First-principles data

| compound | symmetry | system | theory | result |
|---|---|---|---|---|
| Be₂HfZrTe₂ | P2₁/m | (001) surface plane | r2SCAN+rVV10 | surface energy 0.22 J/m² |
| Cd₁₅Zn₁₆HfSiTe₃₁ | Cm | (111̄) surface plane | r2SCAN | surface energy 0.28 J/m² |
| Li₃BaCaPN₄ | P2₁ | - | r2SCAN, of the electrons alone, at long wavelengths | refractive index 2.204; birefringence 0.057 |
| Ba4Mn3Th(PO4)8 | C2/m | - | r2SCAN+U | formation energy -2.76 eV per atom |